Calculated properties

According to r2SCAN with semicore states, a Ga atom (bonded to 6 O at 1.93 to 2.08 Å) in Ga₂O₃ with an amorphous structure (pristine structure from quench run 8) (remark: such values missed their lab check; a learned potential made the glass) has a quadrupole coupling C_Q of ⁷¹Ga of 7.3 MHz.
According to DFT-r2SCAN, a Ga atom (bonded to 4 O; 3.41 Å from the defect) at an O vacancy with two H 3.9 and 4.1 Å away (charge 0; as two H on metals; the missing O was bonded to 3 Ga; the metals nearest to the vacant site are Ga at 2.1 Å, Ga at 2.1 Å, Ga at 2.8 Å, Ga at 2.9 Å and Ga at 2.9 Å) in amorphous In-Ga mixed oxide with a molar In-to-Ga ratio of 1:5 (remark: such values missed their lab check; a learned potential made the glass; includes a lasting rearrangement of the glass) has a quadrupole coupling C_Q of ⁷¹Ga of -23.4 MHz and a field-gradient asymmetry η of 0.40.
At the HSE06 on r2SCAN geometries level, a Ga atom (bonded to 4 O; 3.79 Å from the defect) at interstitial H (charge +1; as a hydroxyl; nearest metals In at 2.5 Å, In at 2.6 Å, In at 2.7 Å, Ga at 2.8 Å and Ga at 2.8 Å) in amorphous In-Ga oxide (In:Ga = 1:1) (remark: such values missed their lab check; a learned potential made the glass; includes a lasting rearrangement of the glass) shows a quadrupole coupling C_Q of ⁷¹Ga of -18.3 MHz.
At the HSE06 on r2SCAN geometries level, a Ga atom (bonded to 4 O; 3.89 Å from the defect) at an O vacancy (charge +2; the missing O was bonded to 2 In, 1 Ga and 1 Zn; nearest metals In at 2.3 Å, Zn at 2.3 Å, In at 2.9 Å, Ga at 2.9 Å and Ga at 3.4 Å) in amorphous In-Ga-Zn oxide (In:Ga:Zn = 2:3:1) (remark: such values missed their lab check; a learned potential made the glass) shows a quadrupole coupling C_Q of ⁷¹Ga of -17.3 MHz.
At the LAK on r2SCAN geometries level, a Ga atom (bonded to 4 O at 1.85 to 1.91 Å) in amorphous Ga-Zn mixed oxide with a molar Ga-to-Zn ratio of 2:1 (pristine structure from quench run 6) (remark: such values missed their lab check; a learned potential made the glass) shows a quadrupole coupling C_Q of ⁷¹Ga of 20.8 MHz.
According to LAK on r2SCAN geometries, a Ga atom (bonded to 4 O; 3.65 Å from the defect) at an O vacancy holding one H (charge +1; as H on metal; the missing O was bonded to 2 Ga and 1 Zn; nearest metals Ga at 1.8 Å, Zn at 2.1 Å, Ga at 2.8 Å, Zn at 2.9 Å and Ga at 3.2 Å) in amorphous Ga-Zn oxide (Ga:Zn = 1:1) (remark: such values missed their lab check; a learned potential made the glass) has a quadrupole coupling C_Q of ⁷¹Ga of 12.2 MHz.
According to HSE06 on r2SCAN geometries, a Ga atom (bonded to 4 O; 3.95 Å from the defect) at an O vacancy holding one H (charge +1; as H on metal; the missing O was bonded to 3 Ga; nearest metals Ga at 1.8 Å, Ga at 1.8 Å, Ga at 2.0 Å, Zn at 2.9 Å and Ga at 3.0 Å) in amorphous Ga-Zn mixed oxide with a molar Ga-to-Zn ratio of 5:1 (remark: such values missed their lab check; a learned potential made the glass) has a quadrupole coupling C_Q of ⁷¹Ga of 15.9 MHz.
According to LAK on r2SCAN geometries, a Ga atom (bonded to 4 O; 3.75 Å from the defect) at an O vacancy (charge 0; the missing O was bonded to 1 Ga and 3 Zn; nearest metals Ga at 1.4 Å, Zn at 1.7 Å, Zn at 1.8 Å, Zn at 2.5 Å and Zn at 3.5 Å) in a-In–Ga–Zn–O with cation ratio In:Ga:Zn = 1:3:6 (remark: such values missed their lab check; a learned potential made the glass; the sign means little, as η is near 1) has a quadrupole coupling C_Q of ⁷¹Ga of 15.7 MHz.